With r2SCAN, we obtain for CaYPd2 (space group Fm-3m) a per-atom electron population of the occupied Y(4d) states of 2.0, a centre of gravity of the occupied Y 4d states with respect to the Fermi energy of -2.34 eV, a per-atom electron population of the occupied Pd(4d) states of 9.5 and a centre of gravity of the occupied Pd 4d states with respect to the Fermi energy of -3.18 eV.
Calculations on Sr2CaSi2 (space group Immm) with r2SCAN yield a per-atom electron population of the occupied Si(3p) states of 4.0 and a centre of gravity of the occupied Si 3p states with respect to the Fermi energy of -1.64 eV.
Calculations on MoPt6Au (space group P4/mmm) with r2SCAN yield a per-atom electron population of the occupied Mo(4d) states of 5.0, a centre of gravity of the occupied Mo 4d states with respect to the Fermi energy of -3.66 eV, a per-atom electron population of the occupied Pt(5d) states of 8.9, a centre of gravity of the occupied Pt 5d states with respect to the Fermi energy of -3.59 eV, a per-atom electron population of the occupied Au(5d) states of 9.7 and a centre of gravity of the occupied Au 5d states with respect to the Fermi energy of -4.35 eV.
With r2SCAN, we obtain for La5Ge3S (space group P6_3/mcm) a per-atom electron population of the occupied La(5d) states of 2.0, a centre of gravity of the occupied La 5d states with respect to the Fermi energy of -2.21 eV, a per-atom electron population of the occupied La(4f) states of 0.2, a centre of gravity of the occupied La 4f states with respect to the Fermi energy of -1.57 eV, a per-atom electron population of the occupied Ge(4s) states of 1.4 and a centre of gravity of the occupied Ge 4s states with respect to the Fermi energy of -7.74 eV.
Calculations on Y2Zn16In (space group R3m) with r2SCAN yield a per-atom electron population of the occupied Y(4d) states of 3.0, a centre of gravity of the occupied Y 4d states with respect to the Fermi energy of -2.26 eV, a per-atom electron population of the occupied Zn(3d) states of 10, a centre of gravity of the occupied Zn 3d states with respect to the Fermi energy of -7.92 eV, a per-atom electron population of the occupied In(5s) states of 1.5 and a centre of gravity of the occupied In 5s states with respect to the Fermi energy of -6.47 eV.
With r2SCAN, we obtain for RuIr2Te6 (space group C2/m) a per-atom electron population of the occupied Ru(4d) states of 7.5, a centre of gravity of the occupied Ru 4d states with respect to the Fermi energy of -2.36 eV, a per-atom electron population of the occupied Ir(5d) states of 8.0, a centre of gravity of the occupied Ir 5d states with respect to the Fermi energy of -3.03 eV, a per-atom electron population of the occupied Te(5s) states of 1.8 and a centre of gravity of the occupied Te 5s states with respect to the Fermi energy of -11.96 eV.
With r2SCAN, we obtain for Y2RhPt3In2 (space group P3m1) a per-atom electron population of the occupied Y(4d) states of 2.0, a centre of gravity of the occupied Y 4d states with respect to the Fermi energy of -2.71 eV, a per-atom electron population of the occupied Rh(4d) states of 8.5, a centre of gravity of the occupied Rh 4d states with respect to the Fermi energy of -1.97 eV, a per-atom electron population of the occupied Pt(5d) states of 9.0 and a centre of gravity of the occupied Pt 5d states with respect to the Fermi energy of -3.24 eV.
With r²SCAN+rVV10, we obtain for C22H28Cl6O2Sn2 (space group P-1) a per-atom electron population of the occupied Sn(5s) states of 1.1, a centre of gravity of the occupied Sn 5s states with respect to the top of the valence band of -8.14 eV, a per-atom electron population of the occupied Sn(5p) states of 1.2, a centre of gravity of the occupied Sn 5p states with respect to the top of the valence band of -3.88 eV, a per-atom electron population of the occupied H(1s) states of 0.7 and a centre of gravity of the occupied H 1s states with respect to the top of the valence band of -5.39 eV.
With r²SCAN+U, we obtain for MnSb4O12 (space group P1) a per-atom electron population of the occupied Mn(3d) states of 4.8, a centre of gravity of the occupied Mn 3d states with respect to the top of the valence band of -4.39 eV, a per-atom electron population of the occupied Sb(5s) states of 0.7, a centre of gravity of the occupied Sb 5s states with respect to the top of the valence band of -8.47 eV, a per-atom electron population of the occupied Sb(5p) states of 1.1 and a centre of gravity of the occupied Sb 5p states with respect to the top of the valence band of -5.11 eV.
With r2SCAN, we obtain for Sr2ZnGa3Al4 (space group P-4m2) a per-atom electron population of the occupied Al(3p) states of 2.4 and a centre of gravity of the occupied Al 3p states with respect to the Fermi energy of -3.27 eV.
Calculations on KHg2AlS4 (space group I222) with r²SCAN+rVV10 yield a per-atom electron population of the occupied K(3p) states of 6.0, a centre of gravity of the occupied K 3p states with respect to the top of the valence band of -12.50 eV, a per-atom electron population of the occupied Hg(5d) states of 9.9, a centre of gravity of the occupied Hg 5d states with respect to the top of the valence band of -6.30 eV, a per-atom electron population of the occupied Al(3p) states of 1.7 and a per-atom electron population of the occupied S(3p) states of 4.9.
Calculations on Rb2S2 (space group P-62m) with r²SCAN+rVV10 yield a per-atom electron population of the occupied Rb(4p) states of 6.0, a centre of gravity of the occupied Rb 4p states with respect to the top of the valence band of -10.80 eV, a per-atom electron population of the occupied S(3p) states of 4.8 and a centre of gravity of the occupied S 3p states with respect to the top of the valence band of -1.95 eV.